Calculated properties

With r²SCAN, we obtain for NiCoLaAs2 in F222 (remark: doubtful: it relaxed to a cell whose proportions differ from the given one's by over 8%) a density of states within about 0.4 eV of the Fermi energy of 0.492 states/eV per atom, a spin polarisation near the Fermi level of -6.97 % and a largest on-site spin moment of 1.399 μ_B. With HSE06, we obtain for ordered MgSe0.5Te0.5 in R-3m ((0001)-plane biaxial strain: -2.4%) a calculated lowest direct bandgap of 2.055 eV. Calculations on Al3InSb3As in R3m with HSE06 yield a calculated lowest direct bandgap of 0.441 eV and a hole effective mass m_h* harmonically averaged over directions of 0.174 m_0. With r²SCAN, we obtain for Au3Ag in Pmm2 (at 4.5 GPa) a lowest optical phonon frequency at Γ (imaginary shown as negative) of 48.75 cm^-1. With r²SCAN, we obtain for AgYO in P4/nmm a mass density of 6.399 g/cm3, an average nearest-neighbor distance of 2.433 Å, a unit cell dimension a of 3.841 Å, a length of lattice vector c of 7.486 Å and a mean distance d_avg of the 4 nearest atoms from the Y site of 2.217 Å. With r²SCAN, we obtain for Ag5CuHf6 in Cmm2 a lowest optical phonon frequency at Γ (imaginary shown as negative) of 53.34 cm^-1. With HSE06, we obtain for SnIrTe in P21/c ((001)-plane biaxial strain: -4.5%) a calculated bandgap energy of 0.40 eV. With SevenNet-0 (machine-learned potential), we obtain for Tl2MoNaF6 in Fm-3m (remark: without LO-TO splitting) a highest-frequency Γ mode without LO–TO splitting of 482 cm^-1. With HLE16, we obtain for GaBaKO3 in C2/m a CBM effective mass of 0.78 m_0. With r²SCAN+D3(BJ), we obtain for AuPS2 in Pm a lowest optical phonon frequency at Γ (imaginary shown as negative) of 103.6 cm^-1. Calculations on Ag4CaP2 in Cmmm ((001)-plane biaxial strain: +0.8%) with r²SCAN yield a lowest optical phonon frequency at Γ (imaginary shown as negative) of 67.32 cm^-1. With r²SCAN+D3(BJ)-ATM, we obtain for CsIBr6 in R-3m (remark: doubtful) a CBM effective mass of 0.41 m_0.